Simulation summary

Co2VSi (Fm-3m) | r2SCAN meta-GGA | imaginary part of the dielectric constant due to interband transitions at 0.5 eV 14 | imaginary part of the dielectric constant due to interband transitions at 0.75 eV 13 | imaginary part of the dielectric constant due to interband transitions at 1 eV 12 | imaginary part of the dielectric constant due to interband transitions at 1.25 eV 11 | imaginary part of the dielectric constant due to interband transitions at 1.5 eV 11 | imaginary part of the dielectric constant due to interband transitions at 2 eV 8.5
Sc2MgAu4Al (R-3m) | r2SCAN meta-GGA | E$_f$ -0.76 eV per atom